Computed values

Task: estimate the HSE06-D3(BJ)//r²SCAN+rVV10 result for the reaction Al* + 3 F* + 2 Al(CH3)3(g) → Al vacancy + 3 AlF(CH3)2(g) at a top Al atom (originally bonded to 4 F and 2 O) on amorphous AlOF (a-AlOF) (rebuilt surface structure, A_cell = 1.39 nm²) (remark: r2SCAN+rVV10 missed its lab check on which materials etch; one site of one small amorphous model).
Answer: overall reaction energy per atom removed 4.73 eV

Task: estimate the RPBE//r²SCAN+rVV10 result for the reaction Al* + 3 F* + 2 Al(CH3)3(g) → Al vacancy + 3 AlF(CH3)2(g) at a top Al atom (originally bonded to 3 F and 3 O) on fluorinated α-Al2O3 (0001) surface with an F coverage of 10.2 nm⁻² (rebuilt surface structure, A_cell = 1.37 nm²) (remark: r2SCAN+rVV10 missed its lab check on which materials etch; the starting site has a lower form; the surface has many rebuilt forms, and lower ones may exist).
Answer: overall reaction energy per atom removed 2.27 eV

Task: estimate the rev-vdW-DF2//r²SCAN+rVV10 result for the reaction Ru* + 2 HCl(g) + 2 CO(g) → RuCl2(CO)2(g) + H2(g) at the added Ru atom (originally bonded to 3 Ru) on Ru(0001) + adatom (surface unit cell of 1.57 nm²) (remark: not checked against measurements; its electronic state is in doubt).
Answer: overall reaction energy per atom removed -2.43 eV

Task: estimate the RPBE//r²SCAN+rVV10 result for the etch reaction NiCl2(s) + 2 CH3CN(g) → NiCl2(CH3CN)2(g) of solid NiCl2 (R-3m) (remark: only r2SCAN+rVV10 has a lab check's verdict; another spin state is close in energy).
Answer: overall reaction energy per atom removed 0.00 eV